At the ωB97M-V//ωB97X-D3(BJ) level, the reactant complex of the gas-phase protolysis Pt(CH3O)(CH3)2Cp + CH3OH → Pt(CH3O)2(CH3)Cp + CH4 (spin-zero state) (remark: not checked against measurements) shows a H − H(separated reactants) at 298 K of -45.0 kJ/mol.

At the HSE06 ΔSCF level, a Ga atom (bonded to 1 F at 1.92 Å and 3 As at 2.43 to 2.57 Å; bonded to the added F; 1.4 Å into the In0.5Ga0.5As from the interface) at an As dangling bond (backed by two Ga and one In) with added F (charge -2; 1.7 Å into the In0.5Ga0.5As from the interface) in a stack of Al2O3 film on the In0.5Ga0.5As(110) substrate (remark: atoms' shifts narrowly missed their lab check; one small model of the interface; the alloy is an ordered stand-in; the passivant doesn't stay bonded at the defect; the defect has rebonded away from its first site) shows a Ga 2p core-level shift relative to the same atom in the defect-free structure of -1.17 eV.

According to DFT-r2SCAN, a Re_Mg center in magnesium oxide (M_tot = 1 μ_B at q = 0, M_tot = 0 μ_B at q = -1) (remark: such barriers missed their lab check, and real ones can be far lower) has a classical barrier for electron capture at charge state 0 (configuration-coordinate diagram) of 0.01 eV and a Marcus electron-capture barrier, q = 0 of 0.01 eV.

According to DFT-HSE06, the Al_Si–P_Si center in sinoite (disilicon dinitride oxide) (charge +1, spin 1/2, about C1 symmetry, nucleus: N with 2 Si at 1.76 to 1.77 Å and 1 Al at 1.92 Å, with the most spin) has an a_iso(¹⁴N) of 24.5 MHz, a nitrogen-14 anisotropic hyperfine parameter (A∥ − a)/2 of 36.4 MHz, an e²Qq/h (¹⁴N) of 4.51 MHz, an electric field gradient asymmetry parameter of 0.36, an atomic spin population (Voronoi partitioning) of 0.768 electrons and a s-orbital spin population in the atom's PAW sphere of 0.018 electrons.